| Compound | Space group | System | Functional | Remark | Substitution energy E_sub [eV] |
|---|---|---|---|---|---|
| Ba8AuN2 | P-1 | P substituting for N, 1 in 6 | TM | doubtful: it includes the strain energy of another functional's geometry | -0.59 |
| PdIn | Pm-3m | Mo substituting for Pd, 1 in 16 | r2SCAN meta-GGA | - | 2.07 |
| ordered RhNiAs0.5P0.5 | P4mm | antimony substitutional on arsenic (Sb_As), 1 in every 4 substituted | DFT (PBEsol) | - | 0.74 |
| L12 Pt3Sn | Pm-3m | aluminum substitutional on tin (Al_Sn), 1 in every 8 substituted | rev-vdW-DF2 | - | -1.82 |
| LiInSi2O6 | C2/c | Zn substituting for In, 1 in 4 | HSE06 hybrid DFT | doubtful: it includes the strain energy of another functional's geometry | 3.16 |
| ordered Hf0.75Zr0.25S1.75Se0.25 | P3m1 | antimony substitutional on hafnium (Sb_Hf) (site 2 of 3), 1 in every 12 substituted | r²SCAN+D3(BJ) | - | 4.79 |
| Ba5Bi2P | P-1 | Se substituting for P, 1 in 4 | HSE06 hybrid DFT | - | -1.46 |
| Ta3B2 | P4/mbm | indium substitutional on tantalum (In_Ta) (12-fold site), 1 in every 18 substituted | r²SCAN+rVV10 | - | 2.41 |
| ordered In0.375Ga0.625Sb | P-4m2 | zinc substitutional on indium (Zn_In) (site 2 of 2), 1 in every 6 substituted | MACE-MPA-0 (machine-learned potential) | - | 0.05 |
| molybdenite (molybdenum disulfide) | P63/mmc | platinum substitutional on molybdenum (Pt_Mo), 1 in every 8 substituted | HSE06 hybrid DFT | doubtful: it includes the strain energy of another functional's geometry | 4.81 |
| ZrNi2Si2 | I4/mmm | tin substitutional on silicon (Sn_Si), 1 in every 10 substituted | r²SCAN+rVV10+SOC | - | 1.96 |
| ordered GeS0.375Te0.625 | Pm | antimony substitutional on tellurium (Sb_Te) (site 1 of 5), 1 in every 10 substituted | vdW-DF-cx | doubtful: it includes the strain energy of another functional's geometry | 0.67 |
| ordered InP0.4As0.4Sb0.2 | Cm | magnesium substitutional on indium (Mg_In) (next to 2 As and 2 P), 1 in every 15 substituted | DFT-LDA | doubtful: it includes the strain energy of another functional's geometry | -0.17 |
| hexagonal ditantalum nitride | P-31m | tungsten substitutional on tantalum (W_Ta), 1 in every 18 substituted | r²SCAN+SOC | - | 1.47 |
| Sc2PBi | R-3m | zirconium substitutional on scandium (Zr_Sc), 1 in every 14 substituted | r²SCAN+SOC | - | 0.53 |
| CsMg2Cd2As3 | Pmmm | aluminum substitutional on cadmium (Al_Cd), 1 in every 8 substituted | r²SCAN+D4 | doubtful | 0.22 |
| InGaS2 | I4/mcm | Cd substituting for Ga, 1 in 8 | HSE06 hybrid DFT | - | 1.41 |
| α-tin | - | substitutional platinum impurity (Pt_Sn), 1 in every 32 substituted | r²SCAN+rVV10 | doubtful | 0.60 |
| TaNbIn | I4mm | lead substitutional on indium (Pb_In), 1 in every 9 substituted | PET-MAD-S 1.6 (machine-learned potential) | - | 0.60 |
| double perovskite Ba2ScSbO6 | - | bismuth substitutional on antimony (Bi_Sb), 1 in every 4 substituted | WC | doubtful: it includes the strain energy of another functional's geometry | 2.63 |
| CrB-type nickel monoboride | - | oxygen substitutional on boron (O_B), 1 in every 12 substituted | HSE06 hybrid DFT | - | 1.21 |
| La2Ni2GeAs | P-6m2 | cerium substitutional on lanthanum (Ce_La), 1 in every 8 substituted | r2SCAN meta-GGA | - | 0.18 |
| Sb2Se2Te | R3m | phosphorus substitutional on selenium (P_Se) (6-fold site), 1 in every 14 substituted | r²SCAN+D3(BJ) | - | 1.26 |
| ordered Mg0.5Cd0.5S | P-4m2 | zinc substitutional on magnesium (Zn_Mg), 1 in every 8 substituted | MACE-MPA-0 (machine-learned potential) | - | 1.30 |
| Zn6SSe5 | Pmm2 | Fe substituting for Zn (site 3 of 4), 1 in 24 | HSE06 hybrid DFT | - | 0.44 |
| Bi2Si3O9 | P63/m | gadolinium substitutional on bismuth (Gd_Bi), 1 in every 4 substituted | r2SCAN meta-GGA | doubtful: it includes the strain energy of another functional's geometry | -5.88 |
| In2S3 | R-3c | Se substituting for S, 1 in 24 | r²SCAN+D4 | - | 0.37 |
| orthorhombic lanthanum yttrium oxide | - | tantalum substitutional on yttrium (Ta_Y), 1 in every 8 substituted | PET-OMat-S (machine-learned potential) | - | 3.85 |
| lithium sodium carbonate (NaLiCO3) | P-62m | nitrogen substitutional on oxygen (N_O) (5-fold site), 1 in every 18 substituted | r2SCAN meta-GGA | - | 4.37 |
| Be2Zn3SSe4 | I-4m2 | P substituting for S, 1 in 5 | DFT (PBEsol) | - | 2.51 |
| barium triselenide (BaSe3) | P21212 | bromine substitutional on selenium (Br_Se) (site 2 of 3), 1 in every 24 substituted | MS-PBEl | doubtful: it includes the strain energy of another functional's geometry | -0.42 |
| In6P5As | Pmm2 | zinc substitutional on indium (Zn_In) (site 4 of 4), 1 in every 12 substituted | MS-PBEl | doubtful: it includes the strain energy of another functional's geometry | 0.75 |